With LAK, we obtain for CoAu5 [Cmmm] (on the lattice of CoPt5) a net moment of 0.30 μB/atom.
Calculations on elpasolite Cs₂KCoF₆ with SCAN yield a net moment of 0.40 μB/atom.
With PBE0-1/3, we obtain for Cs₅CoSeO₂ [P4/mmm] a net moment of 0.22 μB/atom.
Calculations on TaFeTe₂ [P3m1] (spins 120° spiral) with r2SCAN+D3(BJ) yield a net moment of 0.00 μB/atom.
With MVS, we obtain for manganese aluminium boride MAB phase [Cmmm] a net moment of 0.85 μB/atom.
With HSE, we obtain for Co4FePtNi12 [P-1] (+2% uniaxial strain along [100], other dimensions held) a net moment of 1.18 μB/atom.
With HSE, we obtain for TlMnBr3 [Pm-3m] a net moment of 0.00 μB/atom.
With MGGAC, we obtain for Sr2FeIr4Ge3 [P-4m2] (+1.5% uniaxial strain along [110]) a net moment of 0.36 μB/atom.
With GGA-PBEsol, we obtain for NbAu₂Co [P4/mmm] a net moment of 0.42 μB/atom.
With HSE, we obtain for CaFeIrGe₂ [I4̄m2] (+0.75% biaxial strain in the (100) plane) a net moment of 0.65 μB/atom.
With GGA-PBEsol, we obtain for Fe₆Si [R3̄m] (at 7.5 GPa) a net moment of 1.62 μB/atom.
With MS2, we obtain for K₂LiCrH₆ [P3̄m1] a net moment of 0.30 μB/atom.
With r2SCAN+rVV10, we obtain for BaFeS₂O₈ [P3̄m1] (-1.5% uniaxial strain along [0001]) a net moment of 0.33 μB/atom.
Calculations on Pd₃Ni₅ [P4/mmm] with BEEF-vdW yield a net moment of 0.56 μB/atom.
With OFR2, we obtain for TiOsFeAl [F4̄3m] (+3.6% biaxial strain in the (001) plane, other dimensions held) a net moment of 0.22 μB/atom.
With HSE, we obtain for UPd₂Si₂ [I4/mmm] (+2.4% biaxial strain in the (001) plane) a net moment of 0.00 μB/atom.
Calculations on Fe₄Co₃Ni [I4/mmm] (on the lattice of Fe4Co3Pt) with GGA-PBEsol yield a net moment of 2.06 μB/atom.
With r2SCAN50, we obtain for K₂MnGeF₆ [R3̄] (spins parallel) a net moment of 0.50 μB/atom.
When Fe (cubic) is measured, the saturation moment per atom is 2.23 μB. With OFR2, we obtain for A15 elemental iron a net moment of 2.52 μB/atom.
With r2SCAN+rVV10, we obtain for MoRu6Co3 [P3m1] a net moment of 0.56 μB/atom.
Calculations on Ni₃CoSn₃ [Cm] with HSE yield a net moment of 0.29 μB/atom.
Calculations on MnO₂ (manganese(IV) oxide) [Pnnm] (+1% biaxial strain in the (001) plane) with GGA-PBEsol yield a net moment of 0.00 μB/atom.
Calculations on Co₃Ni [P6̄m2] (+1% biaxial strain in the (0001) plane, other dimensions held) with rSCAN yield a net moment of 1.48 μB/atom.
Calculations on YVOSe2 [C2/m] (spins alternating (001) planes) with GGA-PBEsol yield a net moment of 0.01 μB/atom.
With r²SCAN, we obtain for Zr2VNiGe2 [P-4m2] a net moment of 0.30 μB/atom.
Calculations on MgMnSe2 [P4/mmm] (at 10 GPa) with GGA-PBEsol (remark: not the ground state) yield a net moment of 1.06 μB/atom.
Calculations on MoAsO5 [C2/c] (at 4 GPa) with optB88-vdW yield a net moment of 0.13 μB/atom.
With rVV10, we obtain for NiOF₃ [C2/m] (-2.4% uniaxial strain along [010]) a net moment of 0.40 μB/atom.
Calculations on TiCo [Pm3̄m] (-3.6% uniaxial strain along [111]) with vdW-DF (remark: doubtful) yield a net moment of 0.36 μB/atom.
Calculations on LaMnP₂ [R3̄m] (on the lattice of LaTiP2) with HSE yield a net moment of 0.94 μB/atom.
With HSE, we obtain for Co2Ga2S5 [P63/mmc] a net moment of 0.22 μB/atom.
With r2SCAN-L, we obtain for Mn₃SO₈ [P2] (remark: not the ground state) a net moment of 0.92 μB/atom.